Formula & Symmetry & Theory & Result \\
\hline
Zr2Nb3Ga4 & P21/c & r2SCAN & stiffness matrix element C11 267 GPa; stiffness matrix element C12 102 GPa; stiffness matrix element C13 78.0 GPa; stiffness matrix element C22 270 GPa; stiffness matrix element C23 85.8 GPa; stiffness matrix element C33 284 GPa \\
α-Mg2P2O7 & P2_1/c & r2SCAN & stiffness matrix element C44 66.6 GPa; stiffness matrix element C55 67.5 GPa; stiffness matrix element C66 79.1 GPa; stiffness matrix element C15 -19.6 GPa; stiffness matrix element C25 -22.7 GPa; stiffness matrix element C35 0.3 GPa \\
monoclinic Cu3Zn4Al & C2/m & r2SCAN & stiffness matrix element C11 220 GPa; stiffness matrix element C12 95.7 GPa; stiffness matrix element C13 66.5 GPa; stiffness matrix element C22 139 GPa; stiffness matrix element C23 142 GPa; stiffness matrix element C33 151 GPa \\
hexagonal TlCaP3O9 & P-6c2 & r2SCAN & stiffness matrix element C11 75.5 GPa; stiffness matrix element C12 34.7 GPa; stiffness matrix element C13 39.9 GPa; stiffness matrix element C33 76.9 GPa; stiffness matrix element C44 19.7 GPa \\